PBE0-D3(BJ) on r2SCAN+rVV10 geometries run on SiBCN (amorphous, 8 at% H, model formula Si28B24N54C8H10), one CH4 molecule, one simulation cell's bottleneck, Si4B3N7 ring, centered 1.54 Å from the closest atom of the pristine glass, closest contact H···B = 1.56 Å (remark: not checked against measurements; the glass is a bond-switching model; for the intact gas, which may also react with the glass; counted from a lower form of the glass) finished: overall diffusion barrier along the optimal minimum-energy path (MEP) through the glass, referenced to the lowest-energy site = 4.81 eV